Hf<sub>2</sub>V<sub>3</sub>Pt (R-3m), neutral Pt vacancy (Vac<sub>Pt</sub>), 24 atoms/cell by rev-vdW-DF2 → density of electronic states g(E) within roughly 0.4 eV on either side of the Fermi level 1.095 states/eV per atom
Nb5B2As (Fmmm), neutral H interstitial, 32-atom cell by HSE03 → density of electronic states g(E) within roughly 0.4 eV on either side of the Fermi level 0.263 states/eV per atom
auricupride (AuCu<sub>3</sub>), Cu-site Zn (Zn<sub>Cu</sub>), 1 in every 24 substituted by PBEsol → density of electronic states g(E) within roughly 0.4 eV on either side of the Fermi level 0.302 states/eV per atom
NaBa3N (P63/mmc) by rSCAN → density of electronic states g(E) within roughly 0.4 eV on either side of the Fermi level 0.720 states/eV per atom
Heusler MnCo2Si (Fm-3m) by BEEF-vdW → density of electronic states g(E) within roughly 0.4 eV on either side of the Fermi level 0.331 states/eV per atom, spin polarization near the Fermi level 80.11 %, maximum local spin moment 2.972 μB; vs lab value: ordered moment = 3.6 μB (L21, for Mn)
BaAg<sub>2</sub> (Cmmm), Ag-site In (In<sub>Ag</sub>), 1 in every 16 substituted by HSE06 → density of electronic states g(E) within roughly 0.4 eV on either side of the Fermi level 0.433 states/eV per atom
HfWTi<sub>2</sub>O<sub>8</sub> (Cmmm), neutral Hf-on-Ti antisite defect (Hf<sub>Ti</sub>), 24 atoms/cell by PBEsol+U → density of electronic states g(E) within roughly 0.4 eV on either side of the Fermi level 0.468 states/eV per atom
Yb<sub>5</sub>Sn<sub>3</sub> (I4/mcm) by HSE06 → density of electronic states g(E) within roughly 0.4 eV on either side of the Fermi level 0.618 states/eV per atom
Sr<sub>2</sub>Pt<sub>4</sub>Ga<sub>3</sub>Bi (C222), neutral Ga vacancy (V<sub>Ga</sub>) (4-fold site), 30 atoms/cell by PBEsol → density of electronic states g(E) within roughly 0.4 eV on either side of the Fermi level 0.487 states/eV per atom
Mg6La2Si3 (P31m), neutral Si vacancy, 66-atom cell by r2SCAN+SOC → density of electronic states g(E) within roughly 0.4 eV on either side of the Fermi level 0.253 states/eV per atom
Mg<sub>3</sub>Y<sub>3</sub>PdGa<sub>2</sub> (P31m), Y-site La (La<sub>Y</sub>), 1 in every 9 substituted by LDA → density of electronic states g(E) within roughly 0.4 eV on either side of the Fermi level 0.755 states/eV per atom
LaPdTl (P31m), Pb substituting for Tl, 1 in 9 by optPBE-vdW → density of electronic states g(E) within roughly 0.4 eV on either side of the Fermi level 0.639 states/eV per atom